Simulation summary

short-circuited W(110)/HfO2(001)/W(110) capacitor with a polar Pca2_1 film, 8 cation planes thick, bcc W strained to fit the film, abrupt single-domain model, polarization counted from cubic fluorite, with 1/2 H added for each outermost cation at its top interface, polarized toward the top interface / PBEsol on r2SCAN+rVV10 geometries (remark: not checked against measurements) / Δ(E_CBM − E_F) at the top interface relative to the stoichiometric termination: -0.15 eV
a shorted capacitor of polar (Pca21) Hf0.5Zr0.5O2 (001) between N-ended TiN(111) electrodes, 8 cation planes thick, ordered alloy, rock-salt TiN strained to fit the film, abrupt single-domain model, polarization counted from cubic fluorite, with 1/2 H added for each outermost cation at its top interface, polarized away from the top interface / LDA on r2SCAN+rVV10 geometries (remark: not checked against measurements; an electrode reconstructed; an electrode reconstructed in the reference capacitor) / Δ(E_CBM − E_F) at the top interface relative to the stoichiometric termination: -0.65 eV
T-phase (P4mm) BaTiO3 (001) layer between two grounded Pt (001) contacts, thickness 17 cation planes, BaO ends, fcc Pt electrodes strained to the ferroelectric, ideal sharp monodomain model, complete Sr replacement of the top interface's outermost cations, P pointing toward the top interface / PBEsol on r2SCAN+rVV10 geometries (remark: not checked against measurements) / Δ(E_CBM − E_F) at the top interface relative to the stoichiometric termination: -0.45 eV
wurtzite Al0.67Sc0.33N(0001) film sandwiched between two Mo(110) electrodes under short-circuit boundary conditions, 8 cation planes thick, ordered alloy with zigzag chains of the rarer cation, bcc Mo strained to fit the film, single domain, with 1/3 F added for each outermost cation at its top interface, polarized toward the top interface / LDA on r2SCAN+rVV10 geometries (remark: not checked against measurements) / Δ(E_CBM − E_F) at the top interface relative to the stoichiometric termination: -0.07 eV
wurtzite-structured AlN(0001) thin film with ruthenium (0001) top and bottom electrodes shorted together, 8 cation planes thick, hcp Ru strained to fit the film, abrupt single-domain model, with 2/3 N added for each outermost cation at its top interface, polarized toward the top interface / RPBE on r2SCAN+rVV10 geometries (remark: not checked against measurements; sensitive to the k-mesh in the reference capacitor) / Δ(E_CBM − E_F) at the top interface relative to the stoichiometric termination: -0.18 eV
short-circuited W(110)/Hf0.5Zr0.5O2(001)/W(110) capacitor with a polar Pca2_1 film, 8 cation planes thick, ordered alloy, bcc W strained to fit the film, abrupt single-domain model, polarization counted from cubic fluorite, with Sr in place of all the outermost cations and 1 O removed for each outermost cation at its top interface, polarized away from the top interface / r2SCAN+rVV10 (remark: not checked against measurements) / Δ(E_CBM − E_F) at the top interface relative to the stoichiometric termination: -0.54 eV
short-circuited Mo(110)/ZrO2(001)/Mo(110) capacitor with a polar Pca2_1 film, 8 cation planes thick, bcc Mo strained to fit the film, abrupt single-domain model, polarization counted from cubic fluorite, with 1/2 O removed and 1/2 N added for each outermost cation at its top interface, polarized away from the top interface / r2SCAN+rVV10 (remark: not checked against measurements) / Δ(E_CBM − E_F) at the top interface relative to the stoichiometric termination: -0.13 eV